Calculated properties

Task: estimate the DFT (r2SCAN) result for monoclinic Y2Ni3Ge3Si2 [C2].
Answer: net spin moment 0.00 μB per atom